First-principles data

B_S in free-standing monolayer 1T-SnS2 was studied in dielectric-dependent range-separated hybrid r²SCAN (remark: the same atoms are lower as another defect; such values missed their lab check), where its transition level above valence band (+2/+1) equals 0.96 eV, its transition level below conduction band (+2/+1) equals 2.63 eV, its transition level relative to the vacuum level (+2/+1) equals -7.07 eV, its transition level above valence band (+1/-1) equals 2.08 eV, its transition level below conduction band (+1/-1) equals 1.50 eV and its transition level relative to the vacuum level (+1/-1) equals -5.95 eV.
Within DFT-HSE06, Sb on Si's site next to interstitial N in diamond cubic Si in Fd-3m (charge +1, spin 1/2, about Cs symmetry, nucleus: Si with 4 Si at 2.36 to 2.37 Å, 9.54 Å from the atom with the most spin) (remark: sensitive to the k-mesh; the isotropic part lacks core polarization) is found to have an isotropic ²⁹Si hyperfine coupling a of -9.85 MHz and an axial ²⁹Si hyperfine coupling b (A∥ = a + 2b) of -1.16 MHz.
Within rev-vdW-DF2, the band of the bend of OH bonded to Hf and Zr (the 2nd highest in wavenumber of 3 such; one mode per cell) at the reacting site after the step O-H* + HfCl4 → O-HfCl3* + HCl on hydroxyl-covered monoclinic ZrO2(-111) with 4.5 bridged OH groups per nm² (1.3 nm² cell) (remark: not checked against measurements; the product may have lower forms; less sure, as it couples to atoms that were held) is found to have an infrared intensity (per cell, field normal to the surface) of 0.0 km/mol.
Within r²SCAN+rVV10, wurtzite GaN in which Be replaces 6.25% of the cations and 2.08% of the N sites are left vacant for charge compensation (stress-free, one quasi-random Ga45Be3N47 cell, uniform polarization reversal through the layered hexagonal structure) is found to have a mean travel of the anions relative to the cations of 1.272 Å and an effective charge of an anion over its travel of -2.98 e.
Within DFT-HSE06, Sn_W in 2H-tungsten diselenide (with the pure elements as reservoirs) (remark: a hybrid suits this metal reservoir poorly; not checked against measurements) is found to have a formation energy with Fermi level in mid gap of 4.27 eV, a most stable charge with Fermi level in mid gap of -1 e, a formation energy with Fermi level at valence band top (charge +1) of 4.43 eV, a formation energy with Fermi level at valence band top (charge 0) of 4.46 eV, a formation energy with Fermi level at valence band top (charge -1) of 5.03 eV and a formation energy with Fermi level at valence band top (charge -2) of 6.14 eV.
molybdenum disilicide in I4/mmm, No. 139 (C11b structure, in compression along [110], other stresses relaxed) was studied in RPBE, where its true compressive stress (at 12% compressive strain) equals 64.5 GPa and its true compressive stress (at 14% compressive strain) equals 75.1 GPa.
scission of surface-bound SiCl2CH3 into surface-bound CH3 and SiCl2 on Co(0001) was studied in r²SCAN+rVV10//rev-vdW-DF2 (remark: not checked against measurements), where its reaction energy (each species adsorbed separately) equals 0.29 eV.
the nitrogen-on-oxygen substitutional defect in amorphous indium-gallium-zinc oxide (In:Ga:Zn molar ratio of 1:1:4) (at an O site originally bonded to Zn at 1.94 Å, Zn at 1.99 Å, Zn at 2.01 Å, Zn at 2.02 Å, Fermi level at the conduction band minimum, against ½N2 and ½O2) was studied in HISS (remark: a learned potential made the glass; not checked against measurements, and a related check on crystals missed; a single hole may be bound too weakly; one site in one model; may include the glass's own relaxation), where its formation energy (charge 0) equals 4.70 eV.
the gas-phase reaction Mo(CO)5 + SiH3OH → MoH(OSiH3)(CO)5 (second reactant: a molecular model of a lone silanol, in its smallest model; surface modeled: silica) was studied in PBE0-D3(BJ)//ωB97X-D3(BJ) (remark: not checked against measurements), where its activation enthalpy at 298 K (from separated reactants, singlet path) equals 86.9 kJ/mol.
An O atom (bonded to 2 Si at 1.62 to 1.63 Å with an angle of 124°; 1.7 Å into the amorphous SiO2 from the SiO2/Al2O3 interface nearest the channel's upper face) in a stack of Al2O3/SiO2 on Si(001) was studied in DFT-HSE06 (remark: one small model of the interface), where its intrinsic-atomic-orbital (IAO) charge of O (ground state) equals -0.91 e.
As on N's site in GaAl7N8 in Cm (an ordered alloy, on the 2a site with 3 Al + 1 Ga neighbours at a mean 1.91 Å) was studied in DD-RSH-CAM, where its zero phonon line (electron capture at charge +1) equals 4.27 eV, its relaxation energy (electron capture at charge +1) equals 0.65 eV, its mean phonon energy (electron capture at charge +1) equals 69 meV, its lower bound on the Huang Rhys factor (electron capture at charge +1) equals 9.4, its classical barrier to nonradiative capture (electron capture at charge +1) equals 5.02 eV and its emission peak if radiative (electron capture at charge +1) equals 3.62 eV.
Within ωB97M-V//ωB97X-D3(BJ), the gas-phase dissociative electron attachment e⁻ + WEtF5 → WEtF4⁻ + F (remark: not checked against measurements) is found to have a thermochemical threshold energy at 0 K of 2.23 eV.